the gas-phase dissociative ionization e⁻ + HCO → CH + O⁺ + 2 e⁻ | CCSD(T)//ωB97X-D3(BJ) (remark: not checked against measurements) | thermodynamic threshold energy at 0 K: 21.67 eV
gas-phase dissociative ionization e⁻ + AuMe2(PMe3) → AuMe(PMe3)⁺ + CH3 + 2 e⁻ | PBE0-D3(BJ)//ωB97X-D3(BJ) (remark: not checked against measurements) | thermodynamic threshold energy at 0 K: 7.87 eV
gas-phase dissociative electron attachment e⁻ + BMeI → BMe + I⁻ | ωB97M-V//ωB97X-D3(BJ) (remark: not checked against measurements) | thermodynamic threshold energy at 0 K: -0.65 eV
gas-phase ion-pair dissociation e⁻ + AlHF → AlH⁺ + F⁻ + e⁻ | PBE0-D3(BJ)//ωB97X-D3(BJ) (remark: not checked against measurements) | thermodynamic threshold energy at 0 K: 10.17 eV
gas-phase dissociative ionization e⁻ + BCl2(NMe2) → BCl2⁺ + NMe2 + 2 e⁻ | r2SCAN-D4//ωB97X-D3(BJ) (remark: not checked against measurements) | thermodynamic threshold energy at 0 K: 12.44 eV
EI fragmentation of gaseous Ir(N2) to Ir⁺ (Ir(N2) + e⁻ → Ir⁺ + N2 + 2e⁻) | ωB97M-V//ωB97X-D3(BJ) (remark: not checked against measurements; a ground state's spin is unsure) | thermodynamic threshold energy at 0 K: 9.68 eV
electron-impact ion-pair formation from gas-phase W(CO)5(N2) producing W(CO)4(N2)⁻ and CO⁺ | r2SCAN-D4//ωB97X-D3(BJ) (remark: not checked against measurements) | thermodynamic threshold energy at 0 K: 13.60 eV
gas-phase ion-pair formation e⁻ + SiH2(SiMe3) → SiH(SiMe3)⁺ + H⁻ + e⁻ | r2SCAN-D4//ωB97X-D3(BJ) (remark: not checked against measurements) | thermodynamic threshold energy at 0 K: 9.82 eV
gas-phase dissociative ionization e⁻ + AsCl2(NHtBu) → AsCl(NHtBu) + Cl⁺ + 2 e⁻ | B2GP-PLYP-D3(BJ)//ωB97X-D3(BJ) (remark: not checked against measurements) | thermodynamic threshold energy at 0 K: 16.17 eV
the gas-phase dissociative ionization e⁻ + TaCl4(OAc) → TaCl4⁺ + OAc + 2 e⁻ | ωB97M-V//ωB97X-D3(BJ) (remark: not checked against measurements) | thermodynamic threshold energy at 0 K: 11.57 eV
gas-phase dissociative electron attachment e⁻ + GaMe2(OH) → GaMe2⁻ + OH | B2GP-PLYP-D3(BJ)//ωB97X-D3(BJ) (remark: not checked against measurements) | thermodynamic threshold energy at 0 K: 3.75 eV
gas-phase dissociative ionization e⁻ + In(OMe)3 → In(OMe)2 + OCH3⁺ (rearranged) + 2 e⁻ | ωB97M-V//ωB97X-D3(BJ) (remark: not checked against measurements) | thermodynamic threshold energy at 0 K: 9.97 eV
gas-phase dissociative electron attachment e⁻ + Ru(MeCp)(dmpd) → Ru(dmpd)⁻ + MeCp, dmpd: 2,4-dimethylpentadienyl | PBE0-D3(BJ)//ωB97X-D3(BJ) (remark: not checked against measurements) | thermodynamic threshold energy at 0 K: 4.65 eV
gas-phase dissociative ionization e⁻ + ZnEt2(SMe2) → ZnEt2 + Me2S⁺ + 2 e⁻ | B2GP-PLYP-D3(BJ)//ωB97X-D3(BJ) (remark: not checked against measurements) | thermodynamic threshold energy at 0 K: 8.82 eV
the gas-phase dissociative electron attachment e⁻ + WO(NH2) → WO + NH2⁻ | ωB97M-V//ωB97X-D3(BJ) (remark: not checked against measurements; a ground state's spin is unsure) | thermodynamic threshold energy at 0 K: 3.17 eV
MoO(NH2) + Cl⁺ + 2e⁻ channel in the electron ionization of gas-phase MoOCl(NH2) | CCSD(T)//ωB97X-D3(BJ) (remark: not checked against measurements; some of this molecule's thresholds have a large triples correction; a ground state's spin is unsure) | thermodynamic threshold energy at 0 K: 17.28 eV
the gas-phase ion-pair formation e⁻ + CBr3 → CBr2⁺ + Br⁻ + e⁻ | CCSD(T)//ωB97X-D3(BJ) (remark: not checked against measurements) | thermodynamic threshold energy at 0 K: 7.80 eV
dissociative ionization of gas-phase (CF3)2C=CH2 by electron impact to give H⁺ + (CF3)2CCH + 2e⁻, parent molecule: hexafluoroisobutene | B2GP-PLYP-D3(BJ)//ωB97X-D3(BJ) (remark: this method's mean absolute error is over its lab check's limit) | thermodynamic threshold energy at 0 K: 18.39 eV
gas-phase ion-pair process e⁻ + GaCl(NH2) → GaCl⁺ + NH2⁻ + e⁻ | ωB97M-V//ωB97X-D3(BJ) (remark: not checked against measurements) | thermodynamic threshold energy at 0 K: 10.55 eV
gas-phase dissociative electron attachment e⁻ + AlMe(NEtMe) → Al(NEtMe) + CH3⁻ | ωB97M-V//ωB97X-D3(BJ) (remark: not checked against measurements) | thermodynamic threshold energy at 0 K: 1.48 eV
reaction SiFI3(g) + e⁻ → SiI3⁻(g) + F(g) | r2SCAN-D4//ωB97X-D3(BJ) (remark: not checked against measurements) | thermodynamic threshold energy at 0 K: 2.93 eV
dissociative electron attachment to gas-phase AlHI yielding I⁻ and AlH | CCSD(T)//ωB97X-D3(BJ) (remark: not checked against measurements) | thermodynamic threshold energy at 0 K: -0.83 eV
gas-phase dissociative electron attachment e⁻ + CH2=CMeCOOMe → CH3C(CH2)CO + OCH3⁻, parent molecule: methyl methacrylate | B2GP-PLYP-D3(BJ)//ωB97X-D3(BJ) (remark: not checked against measurements) | thermodynamic threshold energy at 0 K: 2.62 eV
the gas-phase dissociative electron attachment e⁻ + SeCl(NMe2) → Se(NMe2)⁻ + Cl | CCSD(T)//ωB97X-D3(BJ) (remark: not checked against measurements) | thermodynamic threshold energy at 0 K: 1.06 eV
gas-phase dissociative electron attachment e⁻ + GeH3(iPr) → GeH2(iPr) + H⁻ | CCSD(T)//ωB97X-D3(BJ) (remark: not checked against measurements) | thermodynamic threshold energy at 0 K: 2.90 eV
gas-phase ion-pair formation e⁻ + Si(O)MeCl → Si(O)Me⁺ + Cl⁻ + e⁻ | CCSD(T)//ωB97X-D3(BJ) (remark: not checked against measurements) | thermodynamic threshold energy at 0 K: 9.16 eV
the gas-phase dissociative electron attachment e⁻ + Ga(NMe2)3 → Ga(NMe2)2 + NMe2⁻ | ωB97M-V//ωB97X-D3(BJ) (remark: not checked against measurements) | thermodynamic threshold energy at 0 K: 2.71 eV
gas-phase ion-pair dissociation e⁻ + MoCl2 → MoCl⁺ + Cl⁻ + e⁻ | B2GP-PLYP-D3(BJ)//ωB97X-D3(BJ) (remark: not checked against measurements) | thermodynamic threshold energy at 0 K: 8.48 eV
electron-impact ion-pair formation from gas-phase Fe(CO)5 producing Fe(CO)4⁻ and CO⁺ | ωB97M-V//ωB97X-D3(BJ) (remark: not checked against measurements; the double hybrid and the other functionals disagree) | thermodynamic threshold energy at 0 K: 13.63 eV
loss of neutral TiCl3 on electron ionization of gaseous TiCl3(OCH2CF3) to leave a rearranged OCH2CF3⁺ cation and 2 free electrons | B2GP-PLYP-D3(BJ)//ωB97X-D3(BJ) (remark: not checked against measurements) | thermodynamic threshold energy at 0 K: 12.04 eV
the gas-phase dissociative electron attachment e⁻ + IrFCl3 → IrFCl2 + Cl⁻ | PBE0-D3(BJ)//ωB97X-D3(BJ) (remark: not checked against measurements) | thermodynamic threshold energy at 0 K: -1.00 eV
CN⁺ + CN + 2e⁻ channel in electron ionization of gaseous C2N2, parent molecule: cyanogen | ωB97M-V//ωB97X-D3(BJ) (remark: unsure, as CCSD(T) disagrees) | thermodynamic threshold energy at 0 K: 20.21 eV